DFT results

1. stannite-type InZn2CuSe4: r2SCAN lattice thermal conductivity in its best direction at 300 K by the Boltzmann equation in r2SCAN 8.27 W/(m K)
2. Fe3Al2Si3 (iron aluminum silicide) in #2: r2SCAN lattice thermal conductivity in its best direction at 300 K by the Boltzmann equation in r2SCAN 12.42 W/(m K)
3. ScAlCO in R-3m, temperature: 300: r2SCAN lattice thermal conductivity in its best direction at 300 K by the Boltzmann equation in r2SCAN 19.02 W/(m K), mean lattice thermal conductivity with one isotope of each element at 300 K by the Boltzmann equation in r2SCAN 18.28 W/(m K), share of the heat-carrying phonons' scattering that is by four-phonon collisions at 300 K by the Boltzmann equation in r2SCAN 3.9 %, free path beyond which half of the heat is carried at 300 K by the Boltzmann equation in r2SCAN 88.8 nm, lattice thermal conductivity along a at 300 K by the Boltzmann equation in r2SCAN 19.02 W/(m K), lattice thermal conductivity along b at 300 K by the Boltzmann equation in r2SCAN 19.02 W/(m K)
4. Janus SnSeS in #156: r²SCAN+rVV10 lattice thermal conductivity in its best direction at 300 K by the Boltzmann equation in r2SCAN 11.95 W/(m K)
5. ordered Hf0.75Zr0.25O2 in #121: r2SCAN lattice thermal conductivity in its best direction at 300 K by the Boltzmann equation in r2SCAN 3.29 W/(m K)
6. Mg3Nb2O8 (magnesium niobium oxide) in #12: r2SCAN lattice thermal conductivity in its best direction at 300 K by the Boltzmann equation in r2SCAN 11.59 W/(m K)
7. ordered Mg0.5Zn0.5S in #115: r2SCAN lattice thermal conductivity in its best direction at 300 K by the Boltzmann equation in r2SCAN 18.96 W/(m K), rise in the lattice thermal conductivity in r2SCAN at 300 K with one isotope of each element 5.3 %
8. CuIn5Te8 (copper indium telluride) in #5: r²SCAN+rVV10 lattice thermal conductivity in its best direction at 300 K by the Boltzmann equation in r2SCAN 2.87 W/(m K)